Within one-shot HSE06 on r²SCAN+rVV10 orbitals and geometries, a free-standing (111) slab of polar orthorhombic (Pca21) HfO2 with 4 cation layers (polar along c, both faces bare) (remark: not checked against measurements; the k-mesh can miss a band edge) is found to have an IP of the P+ surface of 6.24 eV, an ionisation energy at the polarisation's negative face of 8.00 eV, an EA (positive polar face) of 1.78 eV, an EA of the negatively polarized surface of 3.54 eV and a calculated band gap Eg (counting any surface states) of 4.46 eV.
Within one-shot HSE06 on r²SCAN+rVV10 orbitals and geometries, a free-standing (110) film of 4 cation layers cut from non-polar orthorhombic (Pbcn) ZrO2 (indexed on a 5.0 × 5.6 × 5.2 Å cell, with 3 H2O taken up on each face per 39 Å² cell) (remark: this method missed its lab check; the Pbcn crystal isn't quite a minimum; it may have no barrier to the lower form; some molecules are loosely bound and turn easily; sensitive to the arrangement of H; only metastable; the k-mesh can miss a band edge) is found to have an ionisation energy from the bulk band edge (mean of both faces) of 8.08 eV.
Within one-shot HSE06 on r²SCAN+rVV10 orbitals and geometries, a free-standing (100) slab of tetragonal (P42/nmc) Hf0.5Zr0.5O2 with 8 cation layers (cations ordered in alternating Hf and Zr planes, 1 H2O added to each face of the 37 Å² surface cell, Miller indices for a 3.6 × 3.6 × 5.2 Å cell) (remark: not checked against measurements; it may have no barrier to the lower form; sensitive to the arrangement of H; only metastable; the k-mesh can miss a band edge) is found to have an E_vac − E_VBM at the surface with the higher E_vac of 8.40 eV, an IP (surface with the lower vacuum level) of 7.36 eV, an electron affinity of the surface with the higher vacuum level of 2.70 eV, an electron affinity χ at the face with the lower vacuum level of 1.65 eV and a calculated band gap Eg (counting any surface states) of 5.70 eV.